Calculated properties

[PET-OMat-S (machine-learned potential)] ZrV4W (F-43m): average volume per atom = 15.4 Å³/atom
[DFT (PBEsol)] SrMg2InSn (I4mm), sheared by +1.8% between the [110] and [001] axes (remark: without LO-TO splitting): highest optical phonon frequency at Γ = 237 cm-1
[DFT (PBEsol)] Ba2CN2F2 (P-3m1): conduction-band effective mass = 0.60 m₀
[EAM (force field)] CoPdNi2 (R3m): Hill-averaged shear modulus G_H = 53.22 GPa, Hill-averaged Young's modulus = 142.8 GPa, C11 = 244.2 GPa, C12 = 131.5 GPa, C13 = 93.67 GPa, C33 = 234.8 GPa